crystal  space group  functional  result
tetragonal Ga1 Ni1 Te2  I-42d  r²SCAN+rVV10  plasma energy 3.10 eV; root mean square (RMS) electron velocity on the Fermi surface 4.18 ×10⁵ m/s; λ × ρ0 23.4 ×10⁻¹⁶ Ω m²; minimum plasma frequency 2.99 eV; maximum plasma frequency 3.30 eV; figure of merit ρλ along the optimal transport axis 20.5 ×10⁻¹⁶ Ω m²
orthorhombic In9 La11 Ni4  Cmmm  r2SCAN meta-GGA  modulus of elasticity in shear 27.5 GPa; elastic modulus 70.5 GPa; Poisson's coefficient ν 0.28; ρ_calc 7.10 g/cm^3; bulk modulus (K) 54.3 GPa; A^U 0.37
tetragonal Ni1 Rh1 Sc6  I4/mmm  r2SCAN meta-GGA  CIELAB lightness 71; CIE 1976 a* coordinate 3; CIE b* 2; C* 3
tetragonal Pt12 W1 Zn3  P4/mmm  r2SCAN meta-GGA  average volume per atom 14.9 Å³/atom